Computed values

1. IrCo2Ni2Al5 in P4mm, (110) surface, 6.1 Å film: HSE06 density of states within about 0.2 eV of the Fermi level 0.320 states/eV per atom, spin polarisation near the Fermi level -11.42 %, largest spin moment on one atom 1.606 μB